Crystal  Space group  Method  Result
Sn2SiSe4  Pc  r2SCANh  theoretical minimum direct band gap 1.54 eV; ρ 4.35 g/cm^3
CaIn2Te4  Cccm  HSE06 hybrid DFT  theoretical minimum direct band gap 1.82 eV